We ran sX-LDA on the La2SbTe3 (100) surface in P4/nmm (8.8 Å thick film) (remark: doubtful: it includes the strain energy of another functional's geometry) and found that its surface energy is 0.7 J/m2.
When the (11-20) surface of CdZn2S2Se in R3m (9.8 Å film) is calculated with DFT-HSE06, the surface energy is 0.3 J/m2.
When the Sc3Zr (110) surface in P4/mmm (6.8 Å thick film) is calculated with DFT-HSE06 (remark: doubtful: it includes the strain energy of another functional's geometry), the surface energy is 1.3 J/m2.
When the Ca5Mg (11-20) surface in P-6m2 (5.7 Å thick film) is calculated with AM05 (remark: doubtful: it includes the strain energy of another functional's geometry), the surface energy is 0.7 J/m2.
When the AlP (001) surface in P42/mnm (11.7 Å thick film) is calculated with DFT-HSE06, the surface energy is 0.9 J/m2.
We ran PET-OMat-S (machine-learned potential) on the CrGe (10-10) surface in P6/mmm (14.3 Å thick film) and found that its surface energy is 1.6 J/m2.
We ran TM on the PbO2 (110) surface in C2/m (8.8 Å thick film) (remark: doubtful: it includes the strain energy of another functional's geometry) and found that its surface energy is 1.1 J/m2.
We ran r2SCAN+D3(BJ)-ATM on the InAl3P3As (010) surface in Cm (4.0 Å thick film) and found that its surface energy is 0.8 J/m2.
We ran DFT-PBEsol on the InAu2Sb (11-20) surface in P-6m2 (4.3 Å thick film) and found that its surface energy is 0.7 J/m2.
When the Mg3La4Sc (110) surface in P4/mmm (13.7 Å thick film) is calculated with r2SCAN+D3(BJ)-ATM, the surface energy is 1.0 J/m2.
When the RuIr5 (110) surface in P4/mmm (7.6 Å thick film) is calculated with DFT-r2SCAN, the surface energy is 3.2 J/m2.
We ran rev-vdW-DF2 on the SrZn2In (11-20) surface in R3m (6.6 Å thick film) (remark: doubtful: it includes the strain energy of another functional's geometry) and found that its surface energy is 0.7 J/m2.
We ran WC on the (010) surface of AgAl3 in Pmmn (8.0 Å film) (remark: doubtful: it includes the strain energy of another functional's geometry) and found that its surface energy is 1.1 J/m2.
When the Ti2WMoC4 (11-20) surface in R3m (6.1 Å thick film) is calculated with r2SCAN+rVV10+SOC (remark: doubtful: it includes the strain energy of another functional's geometry), the surface energy is 3.3 J/m2.
When the Mo2Co3Si4 (100) surface in Imm2 (7.7 Å thick film) is calculated with MACE-MPA-0 (machine-learned potential), the surface energy is 2.0 J/m2.
We ran MS0 on the (001) surface of LiCaAs in Pnma (3.9 Å film) (remark: doubtful: it includes the strain energy of another functional's geometry) and found that its surface energy is 0.8 J/m2.
We ran PET-MAD-S 1.6 (machine-learned potential) on the RaBe2P2 (100) surface in I4/mmm (5.6 Å thick film) and found that its surface energy is 0.9 J/m2.
When the Fe6PtNi2 (100) surface in C2/m (10.5 Å thick film) is calculated with DFT-HSE06 (remark: doubtful: it includes the strain energy of another functional's geometry), the surface energy is 2.1 J/m2.
We ran DFT-HSE06 on the TaPtCuZn (110) surface in F-43m (8.7 Å thick film) (remark: doubtful: it includes the strain energy of another functional's geometry) and found that its surface energy is 2.1 J/m2.
We ran DFT-PBEsol on the Cs2WBr6 (111) surface in Fm-3m (18.3 Å thick film) and found that its surface energy is 0.1 J/m2.
When the Sc4RhNi2 (0001) surface in R-3m (14.4 Å thick film) is calculated with DFT (LDA) (remark: doubtful: it includes the strain energy of another functional's geometry), the surface energy is 1.3 J/m2.
We ran DFT-PBEsol on the (001) surface of CoRuP2 in P21/m (17.3 Å film) and found that its surface energy is 1.9 J/m2.
When the Sc3AsTe2 (010) surface in C2/c (18.0 Å thick film) is calculated with optB88-vdW (remark: doubtful: it includes the strain energy of another functional's geometry), the surface energy is 1.2 J/m2.
When the V3Ru5 (100) surface in Pbam (5.2 Å thick film) is calculated with DFT-HSE06 (remark: doubtful: it includes the strain energy of another functional's geometry), the surface energy is 3.4 J/m2.
When the Fe2PtNi (11-20) surface in R-3m (5.2 Å thick film) is calculated with DFT-PBEsol, the surface energy is 2.3 J/m2.
We ran HSEsol on the Rh4PtGa5 (101) surface in P4/mmm (8.6 Å thick film) (remark: doubtful: it includes the strain energy of another functional's geometry) and found that its surface energy is 2.2 J/m2.
We ran AM05 on the Cu3Zn (0001) surface in P63/mmc (8.4 Å thick film) (remark: doubtful: it includes the strain energy of another functional's geometry) and found that its surface energy is 1.9 J/m2.
When the InAl4As4Sb (11-20) surface in R3m (8.3 Å thick film) is calculated with DFT (LDA) (remark: doubtful: it includes the strain energy of another functional's geometry), the surface energy is 0.8 J/m2.
We ran DFT-HSE06 on the (100) surface of IrSi in P21/c (8.4 Å film) (remark: doubtful: it includes the strain energy of another functional's geometry) and found that its surface energy is 1.9 J/m2.
When the (010) surface of TaPd6Cu5 in Cmmm (17.6 Å film) is calculated with optB88-vdW (remark: doubtful: it includes the strain energy of another functional's geometry), the surface energy is 1.6 J/m2.
We ran r2SCAN+SOC on the Ir2Zn2B (100) surface in P4/mbm (8.5 Å thick film) (remark: doubtful: it includes the strain energy of another functional's geometry) and found that its surface energy is 2.5 J/m2.
When the TiMo8 (100) surface in C2/m (6.0 Å thick film) is calculated with DFT-PBEsol, the surface energy is 3.5 J/m2.